When the (110) surface of AuCu2Zn in Pmm2 (8.7 Å film) is calculated with GGA-PBEsol (remark: doubtful), the density of states within about 0.2 eV of the Fermi level is 0.316 states/eV per atom.

When the (100) facet of GaAlBAs3 in Imm2 (film thickness 11.3 Å) is calculated with HSE03 (remark: doubtful: it includes the strain energy of another functional's geometry), the surface energy is 0.68 J/m2.